Calculated properties

Task: estimate the DFT (PBEsol) result for ordered Cs$_{0.2}$Rb$_{0.8}$I$_{0.2}$Cl$_{0.8}$ (Imm2).
Answer: bulk elastic modulus 14 GPa

Q: What does MACE-MPA-0 (machine-learned potential) give for NbP$_{2}$Ti (P$\bar{3}$m1)?
A: The bulk elastic modulus is 179 GPa.

Q: What does SevenNet-l3i5 (machine-learned potential) give for ordered Mg$_{0.2}$Cd$_{0.2}$Zn$_{0.6}$O (Imm2)?
A: The bulk elastic modulus is 121 GPa.

Q: What does PET-OMat-S (machine-learned potential) give for Co2SnPb3 (Fmm2)?
A: The bulk elastic modulus is 63 GPa.

Task: estimate the PET-OMat-S (machine-learned potential) result for AgNiPtZn (I$\bar{4}$m2).
Answer: bulk elastic modulus 144 GPa

Task: estimate the Stillinger-Weber (force field) result for HgZn2SSe2 (P3m1).
Answer: bulk elastic modulus 68 GPa

Q: What does MACE-MPA-0 (machine-learned potential) give for Ga$_{2}$HfPt (Cmcm)?
A: The bulk elastic modulus is 160 GPa.

Q: What does PET-OMAD-S (machine-learned potential) give for WV2Si6 (C222)?
A: The bulk elastic modulus is 190 GPa.